Simulation summary

With DFT (PBEsol), we obtain for Sc on the Al sublattice at the Σ3 (112)[1-10] symmetric tilt GB of Cu3Au-structured Al3Sc (Γ = 1/1.64 nm⁻² (antisite atoms)) (remark: not checked against measurements) an E_seg at the most stable segregation site, relative to a substitutional site in bulk Al3Sc (negative if bound) of -1.70 eV.